Calculated properties

a homonuclear pair of neutral copper atoms in isolation (ΔE = E_pair − ΣE_atom, lowest electronic state identified) was studied in scalar-relativistic MP2 (remark: not checked against measurements; less sure, as one determinant describes the pair poorly), where its interatomic potential at 1.2 Å equals 33.81 eV and its interatomic potential at 1.3 Å equals 19.71 eV.
a single gas-phase pair of neutral Ti and Rh atoms (ΔE = E_pair − ΣE_atom, lowest electronic state identified) was studied in scalar-relativistic MP2 (remark: not checked against measurements; far from CCSD(T), as second order isn't enough), where its interatomic potential at 1.3 Å equals 14.60 eV and its interatomic potential at 1.5 Å equals -1.356 eV.
a single gas-phase pair of neutral Br and Sr atoms (ΔE = E_pair − ΣE_atom, lowest electronic state identified) was studied in scalar-relativistic LDA (remark: not checked against measurements), where its interatomic potential at 0.7 Å equals 656.7 eV, its interatomic potential at 0.8 Å equals 406.9 eV, its interatomic potential at 0.9 Å equals 265.6 eV, its interatomic potential at 1 Å equals 177.7 eV, its interatomic potential at 1.1 Å equals 119.9 eV and its interatomic potential at 1.2 Å equals 81.85 eV.
Within scalar-relativistic ωB97M-V, a single gas-phase pair of neutral N and Si atoms (ΔE = E_pair − ΣE_atom, lowest electronic state identified) (remark: not checked against measurements) is found to have an interatomic potential at 0.1 Å of 7484.2 eV, an interatomic potential at 0.125 Å of 5257.7 eV, an interatomic potential at 0.2 Å of 2359.2 eV, an interatomic potential at 0.25 Å of 1540.9 eV, an interatomic potential at 0.3 Å of 1039.4 eV and an interatomic potential at 0.35 Å of 717.3 eV.
Within scalar-relativistic CCSD(T), a single gas-phase pair of neutral Ar and I atoms (ΔE = E_pair − ΣE_atom, lowest electronic state identified) (remark: not checked against measurements) is found to have an interatomic potential at 0.9 Å of 261.1 eV, an interatomic potential at 1 Å of 180.3 eV, an interatomic potential at 1.1 Å of 125.9 eV, an interatomic potential at 1.2 Å of 87.51 eV, an interatomic potential at 1.3 Å of 60.33 eV and an interatomic potential at 1.4 Å of 41.81 eV.
Within scalar-relativistic ωB97M-V, an isolated pair of neutral Br and Os atoms (lowest electronic state found, relative to the separate atoms) (remark: not checked against measurements; lacks spin-orbit coupling, which matters here) is found to have an interatomic potential at 1.8 Å of 2.008 eV, an interatomic potential at 2 Å of -1.577 eV and an interatomic potential at 2.2 Å of -2.648 eV.
a single gas-phase pair of neutral Sn and Sb atoms (ΔE = E_pair − ΣE_atom, lowest electronic state identified) was studied in scalar-relativistic ωB97M-V (remark: not checked against measurements), where its interatomic potential at 0.8 Å equals 729.8 eV, its interatomic potential at 0.9 Å equals 466.9 eV, its interatomic potential at 1 Å equals 296.2 eV, its interatomic potential at 1.1 Å equals 188.2 eV, its interatomic potential at 1.2 Å equals 120.7 eV and its interatomic potential at 1.3 Å equals 78.34 eV.
a single gas-phase pair of neutral Zn and Cs atoms (ΔE = E_pair − ΣE_atom, lowest electronic state identified) was studied in scalar-relativistic Hartree-Fock (remark: not checked against measurements), where its interatomic potential at 2.2 Å equals 4.568 eV, its interatomic potential at 2.4 Å equals 3.033 eV, its interatomic potential at 2.6 Å equals 2.071 eV, its interatomic potential at 2.8 Å equals 1.393 eV, its interatomic potential at 3 Å equals 0.917 eV and its interatomic potential at 3.25 Å equals 0.540 eV.
Within scalar-relativistic MP2, a single gas-phase pair of neutral Rh and Pd atoms (ΔE = E_pair − ΣE_atom, lowest electronic state identified) (remark: not checked against measurements; less sure, as one determinant describes the pair poorly) is found to have an interatomic potential at 0.45 Å of 4026.6 eV, an interatomic potential at 0.5 Å of 2967.2 eV, an interatomic potential at 1.5 Å of 17.27 eV, an interatomic potential at 1.8 Å of 2.010 eV, an interatomic potential at 2 Å of -0.429 eV and an interatomic potential at 2.2 Å of -0.739 eV.
Within scalar-relativistic ωB97M-V, a single gas-phase pair of neutral Li and Sr atoms (ΔE = E_pair − ΣE_atom, lowest electronic state identified) (remark: not checked against measurements) is found to have an interatomic potential at 2.4 Å of 1.205 eV, an interatomic potential at 2.6 Å of 0.601 eV, an interatomic potential at 2.8 Å of 0.212 eV and an interatomic potential at 3 Å of -0.018 eV.
Within scalar-relativistic LDA, a single gas-phase pair of neutral Na and Pb atoms (ΔE = E_pair − ΣE_atom, lowest electronic state identified) (remark: not checked against measurements; lacks spin-orbit coupling, which matters here) is found to have an interatomic potential at 0.9 Å of 183.3 eV, an interatomic potential at 1 Å of 117.8 eV, an interatomic potential at 1.1 Å of 75.73 eV, an interatomic potential at 1.2 Å of 49.17 eV, an interatomic potential at 1.3 Å of 32.37 eV and an interatomic potential at 1.4 Å of 21.59 eV.
a single gas-phase pair of neutral Co and Lu atoms (ΔE = E_pair − ΣE_atom, lowest electronic state identified) was studied in scalar-relativistic r2SCAN (remark: not checked against measurements), where its interatomic potential at 0.3 Å equals 10472.9 eV, its interatomic potential at 0.35 Å equals 6931.3 eV, its interatomic potential at 0.4 Å equals 4666.8 eV, its interatomic potential at 0.45 Å equals 3228.6 eV, its interatomic potential at 0.5 Å equals 2297.5 eV and its interatomic potential at 0.6 Å equals 1227.5 eV.
Within scalar-relativistic LDA, an isolated pair of neutral Cu and Bi atoms (lowest electronic state found, relative to the separate atoms) (remark: not checked against measurements) is found to have an interatomic potential at 0.8 Å of 515.3 eV, an interatomic potential at 0.9 Å of 317.8 eV and an interatomic potential at 1 Å of 198.1 eV.
Within scalar-relativistic PBE0, an isolated pair of neutral Rb atoms (lowest electronic state found, relative to the separate atoms) (remark: not checked against measurements) is found to have an interatomic potential at 3.5 Å of -0.238 eV.
a single gas-phase pair of neutral P and Ba atoms (ΔE = E_pair − ΣE_atom, lowest electronic state identified) was studied in scalar-relativistic CCSD(T) (remark: not checked against measurements), where its interatomic potential at 1 Å equals 164.2 eV, its interatomic potential at 1.1 Å equals 114.0 eV, its interatomic potential at 1.2 Å equals 78.51 eV, its interatomic potential at 1.3 Å equals 53.19 eV, its interatomic potential at 1.4 Å equals 35.44 eV and its interatomic potential at 1.5 Å equals 23.42 eV.
a single gas-phase pair of neutral C and Br atoms (ΔE = E_pair − ΣE_atom, lowest electronic state identified) was studied in scalar-relativistic ωB97M-V (remark: not checked against measurements), where its interatomic potential at 0.125 Å equals 9937.1 eV, its interatomic potential at 0.15 Å equals 7158.9 eV, its interatomic potential at 0.2 Å equals 4100.6 eV, its interatomic potential at 0.25 Å equals 2613.9 eV, its interatomic potential at 0.3 Å equals 1791.7 eV and its interatomic potential at 0.35 Å equals 1245.8 eV.